Computed values

| formula | theory | remark | migration barrier of the pair of substitutional W and a vacancy on Mo sites (along [001]) [eV] | migration barrier of the pair of substitutional W and a vacancy on Mo sites (along [3-50]) [eV] | migration barrier of the W interstitial or interstitialcy (along [001]) [eV] |
|---|---|---|---|---|---|
| W diffusion along the Σ17 (530)[001] symmetric tilt grain boundary in bcc Mo | DFT (r2SCAN) | this method missed its lab check | 1.67 | 1.67 | 1.17 |